PdNi2Fe3 (Cmmm)
functional: DFT (r2SCAN)
mean Bader basin volume (Fe): 10.9 Å³
mean Bader basin volume (Ni): 11.8 Å³
mean Bader basin volume (Pd): 15.9 Å³

ZnH4C4O4 (C2)
functional: DFT (r2SCAN)
shear modulus: 10.7 GPa
Young's modulus: 27.7 GPa
Poisson ratio: 0.29
density: 2.21 g/cm³
hydrostatic bulk modulus: 16.6 GPa
universal anisotropy index: 7.2

Re3TlS4Cl2 (P-1)
functional: r2SCAN+rVV10
elastic constant (C24): 1.2 GPa
elastic constant (C25): 0.4 GPa
elastic constant (C26): 1.6 GPa
elastic constant (C34): 1.6 GPa
elastic constant (C35): 2.1 GPa
elastic constant (C36): 4.0 GPa

M'-TaGdO4
functional: r2SCAN shifted to the HSE06 gap
refractive index at long wavelengths: 2.05
electronic permittivity: 4.21
refractive index at 589 nm: 2.09
birefringence at long wavelengths: 0.112
birefringence at 589 nm: 0.121
Abbe number: 44

Zn2Mg3Sr4 (C2/m)
functional: DFT (r2SCAN)
elastic constant (C11): 27.2 GPa
elastic constant (C12): 19.0 GPa
elastic constant (C13): 12.3 GPa
elastic constant (C22): 41.6 GPa
elastic constant (C23): 14.4 GPa
elastic constant (C33): 35.0 GPa

Sr2BiInS5 (Cmc21)
functional: r2SCAN+rVV10
energy above hull: 0.0 meV/atom
cohesive energy: 4.19 eV/atom
density: 4.88 g/cm³
formation energy with spin-orbit coupling: -1.431 eV/atom

Sn2NiSr2 (C2/m)
functional: DFT (r2SCAN)
mean Bader basin volume (Sr): 21.2 Å³
mean Bader basin volume (Ni): 21.9 Å³
mean Bader basin volume (Sn): 37.9 Å³

FeTi10As5 (I422)
functional: DFT (r2SCAN)
field gradient Vzz (Fe): 4.08 ×10²¹ V/m²
field gradient's asymmetry (Fe): 0.08

In3NiSr3Ge2 (P-62m)
functional: DFT (r2SCAN)
resistivity times mean free path along worst axis: 37.5 ×10⁻¹⁶ Ω m²

NiFeZrSc (F-43m)
functional: DFT (r2SCAN)
mean Bader basin volume (Sc): 10.6 Å³
mean Bader basin volume (Zr): 14.8 Å³
mean Bader basin volume (Fe): 19.3 Å³
mean Bader basin volume (Ni): 19.3 Å³

AlIr2Y2 (Immm)
functional: DFT (r2SCAN)
electrons per atom (filled shells, Y 4d): 2.0
band centre from the Fermi level (filled shells, Y 4d): -2.80 eV
electrons per atom (filled shells, Ir 5d): 8.2
band centre from the Fermi level (filled shells, Ir 5d): -2.83 eV
electrons per atom (filled shells, Al 3p): 2.2
band centre from the Fermi level (filled shells, Al 3p): -3.42 eV

Rh3Mg (Imm2)
functional: DFT (r2SCAN)
states at the Fermi level per eV per atom of its element (Rh 4d): 0.71

Cs2GeF6 (Fm-3m)
functional: DFT (r2SCAN)
electrons per atom (filled shells, F 2p): 5.7
band centre from the valence band top (filled shells, F 2p): -1.13 eV

ZnCo2FeC (C2/m)
functional: DFT (r2SCAN)
formation energy: 0.10 eV/atom

BiNiHo (F-43m)
functional: DFT (r2SCAN)
electrons per atom (filled shells, Ho 5d): 2.3
band centre from the valence band top (filled shells, Ho 5d): -2.61 eV
electrons per atom (filled shells, Ni 3d): 9.0
band centre from the valence band top (filled shells, Ni 3d): -1.85 eV
electrons per atom (filled shells, Bi 6s): 1.6
band centre from the valence band top (filled shells, Bi 6s): -11.58 eV

Ga4CuIr (I4_1/amd)
functional: DFT (r2SCAN)
reflectance (450 nm): 49 %
reflectance (550 nm): 57 %
reflectance (633 nm): 74 %
reflectance (650 nm): 76 %

HgGdFrS3 (Cmcm)
functional: r2SCAN+rVV10
energy above hull: 0.0 meV/atom
density: 6.44 g/cm³
formation energy with spin-orbit coupling: -1.501 eV/atom

Pt4TiCa2Ge3 (P-4m2)
functional: DFT (r2SCAN)
mean Bader basin volume (Ca): 13.2 Å³
mean Bader basin volume (Ti): 10.9 Å³
mean Bader basin volume (Pt): 24.4 Å³
mean Bader basin volume (Ge): 16.9 Å³

Ir5La (P6/mmm)
functional: DFT (r2SCAN)
absorption of a small sphere in water (400 to 700 nm): 14 μm²/μm³
absorption of a small sphere in water (700 to 1350 nm): 3.0 μm²/μm³

Fe7Si2O12 (C2/c)
functional: r2SCAN+U
energy above hull: 21 meV/atom
density: 4.92 g/cm³

PdCo2Y3 (P4/mmm)
functional: DFT (r2SCAN)
log moment slope with log volume: 1.24
hydrostatic bulk modulus: 82.6 GPa

C8H15NO6 (P1)
functional: r2SCAN+rVV10
electrons per atom (filled shells, N 2p): 3.9
band centre from the valence band top (filled shells, N 2p): -6.99 eV

K2NiF4-type NiPr2O4
functional: r2SCAN+U shifted to the HSE06 gap
refractive index at long wavelengths: 2.15
electronic permittivity: 4.64
refractive index at 589 nm: 2.21
birefringence at long wavelengths: 0.094
birefringence at 589 nm: 0.098
onset of direct absorption at 1 per μm: 4.22 eV

PaNCl (Pmmn)
functional: r2SCAN+rVV10
formation energy: -2.06 eV/atom

YSc6Se8 (Fm-3m)
functional: DFT (r2SCAN)
unscreened plasma energy of free electrons: 4.13 eV
lowest plasmon: 1.92 eV
width of clear window above plasmon: 0.00 eV
sunlight absorbed by an opaque piece: 51 %
daylight through a 10 nm film: 90 %
mean interband ε2 from 800 to 2500 nm: 4.4

Mn2ScYSi2 (P4mm)
functional: DFT (r2SCAN)
electrons per atom (filled shells, Si 3p): 3.4
band centre from the Fermi level (filled shells, Si 3p): -2.88 eV

AuSbSe (Pm)
functional: DFT (r2SCAN)
width of hyperbolic range: 0.11 eV
mean interband ε2 from 800 to 2500 nm: 35

Sr2BaGe3S9 (P-1)
functional: hybrid DFT (HSE06)
theoretical band gap: 3.39 eV

ZnCu4 (C2/m)
functional: DFT (r2SCAN)
mean Bader charge (Cu): -0.05 e
mean Bader charge (Zn): 0.19 e

Zn3Cu4Sc2 (C2/m)
functional: DFT (r2SCAN)
reflectance (450 nm): 38 %
reflectance (550 nm): 52 %
reflectance (633 nm): 63 %
reflectance (650 nm): 65 %

C8H5NiS3Se2 (P2_1)
functional: r2SCAN+rVV10
electron effective mass: 13.00 m_e

AlAuTe2 (Cc)
functional: r2SCAN+rVV10
elastic constant (C44): 11.9 GPa
elastic constant (C55): 17.8 GPa
elastic constant (C66): 10.7 GPa
elastic constant (C15): -5.8 GPa
elastic constant (C25): -3.3 GPa
elastic constant (C35): -3.6 GPa